Ni4Cr(001) (I4/m, No. 87), 6.9 Å film by r²SCAN -> average nearest-neighbor distance 2.417 angstrom, height difference between the highest and lowest nuclei in the film 5.660 angstrom, shortest interatomic contact 2.396 angstrom